First-principles data

| Formula | Symmetry | Method | Result |
|---|---|---|---|
| Ba4Hg2BiAsSb2 | Pm | PET-MAD-S 1.6 (machine-learned potential) | atomic volume 36.9 Å³/atom |
| Sr₄CoCuAg₂N₂ | I4/mmm | optB88-vdW+SOC | calculated bandgap 0.00 eV |